Simulation summary

CaPtInSn in C2/m by r2SCAN -> real part of the dielectric function at 633 nm 0.48, imaginary part of the dielectric function at 633 nm 18
La$_{4}$Ir$_{3}$ in I-43d by r2SCAN -> mean Bader effective charge Q$_{B}$ of La 1.35 e, mean Bader effective charge Q$_{B}$ of Ir -1.80 e
Cs2MoO2S2 in P21/c by r²SCAN+rVV10 -> conduction-band effective mass 4.00 m₀
BiAlTaO$_{6}$ in P312 by r2SCAN -> worst-axis ρ$_{0λ}$ 28.5 ×10⁻¹⁶ Ω m²
VWCr$_{2}$ in Fm-3m by r2SCAN -> V 3d electron count per atom (filled states) 3.8, occupied V 3d band center relative to the Fermi level -1.66 eV, W 5d electron count per atom (filled states) 5.0, occupied W 5d band center relative to the Fermi level -2.55 eV, Cr 3d electron count per atom (filled states) 5.2, occupied Cr 3d band center relative to the Fermi level -1.77 eV
Pt$_{2}$AgIn in P4/mmm by r2SCAN -> avg. Bader vol. (Pt) 18.9 Å³, avg. Bader vol. (Ag) 14.9 Å³, avg. Bader vol. (In) 13.9 Å³
CaY$_{4}$S$_{6}$ in Cmcm by r2SCAN -> elastic constant C$_{11}$ 148 GPa, elastic constant C$_{12}$ 56.1 GPa, elastic constant C$_{13}$ 37.4 GPa, elastic constant C$_{22}$ 123 GPa, elastic constant C$_{23}$ 49.2 GPa, elastic constant C$_{33}$ 117 GPa
Na$_{4}$TcN$_{3}$ in Cc by r²SCAN shifted to the HSE06 gap -> n (λ = 589 nm, E at 5° to c) 2.06, refractive index along the b axis at 589 nm 2.25, RI at 589 nm (almost normal to the bc plane) 2.29